Zr2CS MAX phase (P63/mmc), (11-20) surface, 6.8 Å film by r2SCAN+rVV10 -> WF 3.34 eV